crystal	space group	functional	cell volume per atom [Å3/atom]
Sr4Ir4CdInSi2	I4mm	GGA-PBEsol	24
Ga-Pd-Cu compound GaPd2Cu	Fm-3m	MACE-MPA-0 (machine-learned potential)	14